DFT results

| Formula | Symmetry | Case | Functional | Remark | Enthalpy of formation [eV per atom] | expt. |
|---|---|---|---|---|---|---|
| InN | F-43m | - | PBE | - | 0.09 | InN (wurtzite, P63mc): formation enthalpy -21 kJ/mol (298 K) |
| LiAlTe2 | R3m | - | PBE+D3(BJ) | - | -0.64 | - |
| bismuth vanadium tetraoxide | Cmmm | - | r²SCAN | - | -1.80 | - |
| FeCoTe2 | Imm2, No. 44 | - | PBE | doubtful: it includes the strain energy of another functional's geometry | 0.04 | - |
| NbScSi$_4$ | I4/mmm | - | PET-OMat-S (machine-learned potential) | - | -0.19 | - |
| Ba$_2$CaCr$_2$O$_7$ | Cmcm | - | PBE+U | - | -2.64 | - |
| ordered PbS$_{0.5}$Se$_{0.5}$ | R-3m | R-3m symmetry prior to optimization | PBE | - | -0.55 | - |
| In$_3$Ni | P6$_3$/mmc | - | PBE | doubtful: it includes the strain energy of another functional's geometry | 0.13 | - |
| InN$_6$Sc$_2$Y$_3$ | Cm | - | SevenNet-0 (machine-learned potential) | - | -1.45 | - |
| In4P2AsSb | R3m | - | r²SCAN+D3(BJ)-ATM+SOC | - | -0.29 | - |
| Co$_5$CuTe$_8$ | F-43m | - | vdW-DF-C09 | - | 0.01 | - |
| Pb2TeS5 | C2/c | - | PBEsol | - | -0.14 | - |
| CoO$_6$TiY$_2$ | P2$_1$/c | - | PBE+U | - | -3.33 | - |
| In3ScAl2N6 | Cm | - | PET-OMAD-S (machine-learned potential) | - | -0.73 | - |
| Cl$_3$K$_2$P$_3$Ta$_2$ | Amm2 | - | PBE | - | -0.52 | - |
| AlGaO$_3$ | R32 | - | r²SCAN | doubtful: it includes the strain energy of another functional's geometry | -2.72 | - |
| KO$_6$ScZr$_2$ | Amm2 | - | PBEsol | - | -3.13 | - |
| ordered Sc$_{0.4}$In$_{0.2}$Al$_{0.4}$N | Immm | - | PET-MAD-S 1.6 (machine-learned potential) | - | -1.32 | - |
| Na$_2$NbO$_6$V | Fm-3m | - | vdW-DF | doubtful: it includes the strain energy of another functional's geometry | -2.53 | - |
| GaN$_6$Sc$_5$ | C2/m | - | PBE | doubtful: it includes the strain energy of another functional's geometry | -1.57 | - |
| HgMoNSb | P3m1 | - | PBE | - | 0.56 | - |
| La2Si2O7 | Fd-3m | - | MACE-MPA-0+D3(BJ) (machine-learned potential) | - | -3.14 | - |
| Al$_6$InO$_{12}$Y | P1 | - | SevenNet-l3i5 (machine-learned potential) | - | -2.81 | - |
| ordered In$_{0.5}$Ga$_{0.5}$P$_{0.5}$Sb$_{0.25}$As$_{0.25}$ | Pmm2 | - | PBE | - | -0.21 | - |